Simulation summary

Crystal; Case; Method; Remark; ⁷⁵As nuclear quadrupole coupling constant [MHz]; Voronoi atomic spin population ρ [electrons]
gallium(III) arsenide; defect pair of Si substituting for As and the As vacancy, charge -1, spin 1/2, about C1 symmetry, nucleus: As with 4 Ga at 2.44 to 2.48 Å, 2.48 Å from the atom with the most spin; r²SCAN on HSE06 geometries; this charge is never the stable one; 28.8; 0.060